Simulation summary

crystal  space group  case  theory  remark  result
hexagonal BiSc2Te  P6_3/mmc  (10-10) face  r²SCAN  -  specific surface energy 0.63 J m⁻²
C6H12O  Pc  (010) surface  r²SCAN+rVV10  -  specific surface energy 0.11 J m⁻²
trigonal MnZn35O36  P3m1  -  r²SCAN, without spin-orbit coupling, at 300 K  -  electron density-of-states effective mass 0.13 m_e; density of states effective mass of holes m_dh 6.92 m_e
Pr3Ni4Ga4  I-43m  (211) surface  RPBE  -  hydrogen adsorption energy calculated with the RPBE functional -0.82 eV; RPBE adsorption energy of NH2 -0.86 eV; RPBE adsorption energy difference ΔE_H − ΔE_NH2 0.04 eV
GdBiTe3  R3m  -  r²SCAN+rVV10  -  volume 34.9 Å^3/atom
cubic Cu3Gd3Sb4  I-43d  -  r²SCAN  -  density 8.59 g/cm3; ΔE vs. competing phases -2 meV per atom; cohesive energy 4.22 eV per atom
ZnPt(CN)4  P42/mcm  -  r²SCAN+rVV10  -  elongation of the equilibrium morphology 1; degree of flatness of the equilibrium particle shape 1.09; area fraction of the dominant facet family in the Wulff shape 100 %; area-averaged γ of the equilibrium crystal shape (ECS) 0.40 J m⁻²; formation energy at a particle size of 5 nm 0.191 eV per atom; sphericity of the equilibrium crystal shape 0.84
rhombohedral SrK4I6  R-3c  (21-31) face  r²SCAN+rVV10  perhaps lowered by a distortion  specific surface energy 0.22 J m⁻²
Fe6AlGe  R-3m  -  r²SCAN  -  enthalpy of formation -0.08 eV per atom
Sr2Al6O11  Pnnm  interstitial Zn  r²SCAN, against HSE06's band edges  -  donor CTL below the CB minimum 2.22 eV; E_A − E_V 5.59 eV; depth of the deepest CTL from the closest band edge 2.22 eV
Ni3(BO3)2  Pnnm  neutral O vacancy, O-rich  r²SCAN+U  -  defect formation energy 6.46 eV
Sm3Cu3Sb4  I-43d  interstitial P  r²SCAN, against HSE06's band edges  4f levels left out  donor CTL below the CB minimum 0.11 eV; E_A − E_V 0.44 eV; depth of the deepest CTL from the closest band edge 0.11 eV
trigonal Ta18IrLi17O36  P-3m1  -  r²SCAN  -  largest atom-resolved magnetic moment 1.31 μ_B; μ_0M 0.00 T; energy of the lowest non-ferromagnetic order relative to the ferromagnetic state -1 meV per magnetic atom
Mg4VO5  I4/m  -  r²SCAN+U+rVV10  -  shear modulus μ 131 GPa; Young's modulus E 315 GPa
Li2MgSiO4  Pc  -  r²SCAN  -  density 2.64 g/cm3; ΔE vs. competing phases -23 meV per atom; cohesive energy 5.43 eV per atom
monoclinic V2CrO5  C2/c  -  r²SCAN  -  net magnetic moment μ 0.75 Bohr magnetons per atom